[PBE0-D3(BJ) on r²SCAN+rVV10 geometries] amorphous GeS2 network, one Ne atom, at one cell's bottleneck, in a ring of 9 Ge and 9 S atoms, centred 2.63 Å from the nearest atom of the undisturbed glass, closest contact Ne to S 2.94 Å (remark: not checked against measurements; a learned potential made the glass): permeation energy barrier ΔE_perm (top of the easiest pathway through the glass, with the free gas as zero) = 0.13 eV, overall diffusion barrier along the optimal minimum-energy path (MEP) through the glass, referenced to the lowest-energy site = 0.19 eV
[rev-vdW-DF2 on r²SCAN+rVV10 geometries] amorphous InGaZnO4 network, one Kr atom, at one cell's bottleneck, in a ring of 3 In, 3 Zn and 6 O atoms, centred 2.04 Å from the nearest atom of the undisturbed glass, closest contact Kr to O 2.64 Å (remark: not checked against measurements; a learned potential made the glass; bonds of the glass change; a lower path may be missing): permeation energy barrier ΔE_perm (top of the easiest pathway through the glass, with the free gas as zero) = 4.98 eV, overall diffusion barrier along the optimal minimum-energy path (MEP) through the glass, referenced to the lowest-energy site = 3.06 eV